Calculated properties

Compound; System; Theory; Remark; Ti 2p3/2 XPS peak shift in binding energy, referenced to Ti with 4 bonded Cl neighbours in TiCl4 vapour [eV]; Ti 2p3/2 initial-state shift vs. Ti bound to 4 Cl in TiCl4(g) [eV]; Final-state effect on the Ti 2p3/2 core-electron binding energy shift from Ti bonded to 4 Cl in gaseous TiCl4 [eV]
clean rutile TiO2(110) surface; "Ti atom (in Cl3Ti; bonded to 3 Cl, and to 3 O of the surface) of the adsorbed product of the step TiCl4 → TiCl3* + Cl*, 0.87 nm⁻² coverage"; r2SCAN ΔSCF on r2SCAN+rVV10 geometries; "not checked against measurements; the product may have lower forms; less sure for a transition metal in a compound"; -1.39; 0.22; -1.61